DFT results

With PET-OMat-S (machine-learned potential), we obtain for CdBeSSe (R3m, #160) an elastic modulus C44 of 27.45 GPa.